Compound & Space group & Case & Theory & Remark & Result \\
\hline
CaAl$_2$PbSi & P3m1 & - & LDA & - & density of states N(E) averaged over approximately E$_F$ ± 0.2 eV 0.245 states/eV per atom \\
(010)-oriented TiNb$_2$N$_3$ surface & Cmcm & 22.9 Å film & vdW-DF-C09 & - & density of states N(E) averaged over approximately E$_F$ ± 0.2 eV 0.409 states/eV per atom \\
(100)-oriented Co$_2$HfSi$_2$ surface & I4/mmm & 3.7 Å film & r2SCAN & - & density of states N(E) averaged over approximately E$_F$ ± 0.2 eV 0.737 states/eV per atom \\
(11$\bar{2}$0)-oriented PtAu surface & P$\bar{6}$m2 & 4.2 Å film & LDA & - & density of states N(E) averaged over approximately E$_F$ ± 0.2 eV 1.162 states/eV per atom \\
ZrV2N3 & P-3m1 & - & PBE & - & density of states N(E) averaged over approximately E$_F$ ± 0.2 eV 0.688 states/eV per atom \\
(10$\bar{1}$0)-oriented Ta$_2$ZrN$_3$ surface & P$\bar{6}$2m & 9.2 Å film & r2SCAN & - & density of states N(E) averaged over approximately E$_F$ ± 0.2 eV 0.339 states/eV per atom \\
In$_2$BiTe$_3$ & - & (10-10) film, about 8 Å thick ({211} on the underlying cubic axes), with Ga for the outermost In & PBEsol & doubtful & density of states N(E) averaged over approximately E$_F$ ± 0.2 eV 0.352 states/eV per atom \\
(010)-oriented CoFe surface & Cmmm & 6.0 Å film & PBE & - & density of states N(E) averaged over approximately E$_F$ ± 0.2 eV 0.908 states/eV per atom; spin polarisation near the Fermi level -53.08 %; largest local spin magnetic moment μ$_{spin}$ 2.694 Bohr magnetons \\
(100)-oriented InSb surface & Imm2 & 16.8 Å film & PBEsol & doubtful & density of states N(E) averaged over approximately E$_F$ ± 0.2 eV 0.395 states/eV per atom \\
(11$\bar{2}$0)-oriented CuGaOS surface & P3m1 & 6.9 Å film & PBEsol & doubtful & density of states N(E) averaged over approximately E$_F$ ± 0.2 eV 0.218 states/eV per atom \\
(111)-oriented IrSn$_2$ surface & Fm$\bar{3}$m & 7.3 Å film & LDA & - & density of states N(E) averaged over approximately E$_F$ ± 0.2 eV 0.532 states/eV per atom \\
(100)-oriented orthorhombic PtGe surface & - & 5.8 Å film & PBE & - & density of states N(E) averaged over approximately E$_F$ ± 0.2 eV 0.573 states/eV per atom \\
(11$\bar{2}$0)-oriented Li$_2$Mg$_4$CoAu surface & R$\bar{3}$m & 9.0 Å film & WC & - & density of states N(E) averaged over approximately E$_F$ ± 0.2 eV 0.576 states/eV per atom \\
(001)-oriented Ti$_2$SiGe$_3$ surface & P2/c & 6.5 Å film & PBEsol & - & density of states N(E) averaged over approximately E$_F$ ± 0.2 eV 0.822 states/eV per atom \\
AuCuAl$_2$ & P2$_1$/m & - & LDA & - & density of states N(E) averaged over approximately E$_F$ ± 0.2 eV 0.235 states/eV per atom \\
NbS$_2$ & P$\bar{3}$m1 & - & PBE+D3(BJ) & - & density of states N(E) averaged over approximately E$_F$ ± 0.2 eV 0.534 states/eV per atom; Fermi velocity averaged over the Fermi surface 4.900 10⁵ m/s \\
(110)-oriented PtNiSi$_2$ surface & P4mm & 6.9 Å film & r2SCAN & - & density of states N(E) averaged over approximately E$_F$ ± 0.2 eV 0.241 states/eV per atom \\
Zr2Rh & I4/mcm & - & r2SCAN & - & density of states N(E) averaged over approximately E$_F$ ± 0.2 eV 1.289 states/eV per atom \\
(100)-oriented CoNiSi$_4$ surface & Pmmn & 5.6 Å film & r2SCAN & - & density of states N(E) averaged over approximately E$_F$ ± 0.2 eV 0.474 states/eV per atom \\
MgMnN2 & I-42d & - & RPBE & doubtful & density of states N(E) averaged over approximately E$_F$ ± 0.2 eV 0.565 states/eV per atom \\
(111)-oriented delta′-LiAl$_3$ surface & - & 20.9 Å film & PBE+D3 & - & density of states N(E) averaged over approximately E$_F$ ± 0.2 eV 0.388 states/eV per atom \\
CrMnTe$_2$ & P$\bar{3}$m1 & - & LDA & - & density of states N(E) averaged over approximately E$_F$ ± 0.2 eV 0.616 states/eV per atom; Fermi velocity averaged over the Fermi surface 3.578 10⁵ m/s; spin polarisation near the Fermi level 6.37 %; largest local spin magnetic moment μ$_{spin}$ 4.029 Bohr magnetons \\
(0001)-oriented rhombohedral Sb surface & - & 18.4 Å film & PBEsol & - & density of states N(E) averaged over approximately E$_F$ ± 0.2 eV 0.123 states/eV per atom \\
NbN & - & (11-20) film, about 7 Å thick, with Mo for the outermost Nb & PBEsol & - & density of states N(E) averaged over approximately E$_F$ ± 0.2 eV 0.585 states/eV per atom \\